Simulation summary

When NiRh4ZnIn2 [P4/mmm] is calculated with DFT-r2SCAN, the normalized volume derivative of the magnetic moment, (V/M)(dM/dV) is 0.57 and the modulus of hydrostatic compression is 187 GPa. When tetragonal Ti-Cu compound Ti2Cu3 [P4/nmm] is calculated with DFT-r2SCAN, the normalized volume derivative of the magnetic moment, (V/M)(dM/dV) is 1.40 and the modulus of hydrostatic compression is 150 GPa. We ran DFT-r2SCAN on monoclinic La2AuGe (lanthanum gold germanide) [P21/m] and found that its normalized volume derivative of the magnetic moment, (V/M)(dM/dV) is -0.41 and its modulus of hydrostatic compression is 64.2 GPa. We ran DFT-r2SCAN on monoclinic Zr2CoAs (zirconium cobalt arsenide) [P21/m] and found that its normalized volume derivative of the magnetic moment, (V/M)(dM/dV) is 3.63 and its modulus of hydrostatic compression is 136 GPa. We ran DFT-r2SCAN on K2NiF4-type Ba2RuO4 [I4/mmm] and found that its normalized volume derivative of the magnetic moment, (V/M)(dM/dV) is 0.95 and its modulus of hydrostatic compression is 116 GPa. When MnRh4Zn2Ge [P4/mmm] is calculated with DFT-r2SCAN, the normalized volume derivative of the magnetic moment, (V/M)(dM/dV) is 0.45 and the modulus of hydrostatic compression is 197 GPa. When ZrTiN [C2/m] is calculated with DFT-r2SCAN, the normalized volume derivative of the magnetic moment, (V/M)(dM/dV) is -4.96 and the modulus of hydrostatic compression is 167 GPa. We ran DFT-r2SCAN on hexagonal Cr2AlB6 (chromium aluminum boride) [P6/mmm] and found that its normalized volume derivative of the magnetic moment, (V/M)(dM/dV) is 1.78 and its modulus of hydrostatic compression is 224 GPa.